Calculated properties

According to DFT-r2SCAN, NO3Ta2 (Pn-3m) has a Fermi velocity (RMS average) of 2.34 10⁵ m/s, a plasma frequency ω_p along a of 2.64 eV, an ω_p (E ∥ b) of 2.64 eV and a c-axis plasma frequency of 2.64 eV.

According to DFT-r2SCAN, Ni2P2Rb (C2/m) has a Fermi velocity (RMS average) of 5.40 10⁵ m/s, a plasma frequency ω_p along a of 4.39 eV, an ω_p (E ∥ b) of 3.41 eV, a c-axis plasma frequency of 1.48 eV and a ratio of the second-smallest to the smallest plasma frequency of 5.4.